Computed values

| compound | symmetry | case | method | ionization energy [eV] |
|---|---|---|---|---|
| GaAlP2 | Pmc21 | (010) surface, 13.4 Å film | DFT-PBE | 5.48 |
| Li4PH | I41/a | (001) surface, 12.1 Å film | DFT-r2SCAN | 3.48 |
| monoclinic ZrO$_2$ | P2$_1$/c, no. 14 | (010) face, 7.9 Å film | vdW-DF-cx | 3.54 |
| Cl2 Pb1 | - | 2D form | DFT-r2SCAN | 7.68 |